Calculated properties

Formula & Case & Functional & Remark & Result \\
\hline
clean Si(001)-(2×1) surface & reaction SbCl3(g) → SbCl2* + Cl* (dissociative adsorption; the two halves go to the two atoms of one dimer) at whichever two nearby dimer atoms give the lowest path (bare Si and bare Si), 2.36 nm² cell & HSE06-D3(BJ)//r2SCAN+rVV10 & not checked against measurements & precursor-state adsorption energy before reaction (negative = bound) -0.98 eV; E(product) − E(separated reactants) -3.40 eV \\
OH-terminated SiO2(101) (α-cristobalite, single silanols, 4.9 OH nm⁻²) & etch step (*O)3Si(OCH3) + HF(g) → (*O)2SiF(OCH3) + *OH (HF breaking the Si-O back bond), 1.63 nm² cell & rev-vdW-DF2//r2SCAN+rVV10 & not checked against measurements & adsorption energy of the pre-reaction complex (negative if exothermic) -0.70 eV; energy change on forming the product from the separated reactants 0.36 eV; relative energy of the product at the best site found (separated reactants as zero) -0.31 eV \\